DFT results

Q: What does DFT-r2SCAN give for tetragonal ScAuAg (I4mm, #107)?
A: The energy of formation is -0.6 eV/atom.